Simulation summary

With hybrid DFT (HSE06), we obtain for Cu at an interstitial site (Cu_i) in zinc-blende indium monophosphide (space group F-43m, No. 216) (in the q = +1 charge state) (remark: rough, as it relaxed to another structure than r2SCAN's; that move may be an artifact of one k-point) a distance from Cu to In (the 4th to 6th nearest In) of 3.04 Å and a stretching force constant between Cu and In (the 4th to 6th nearest In) of 0.9 eV/Å².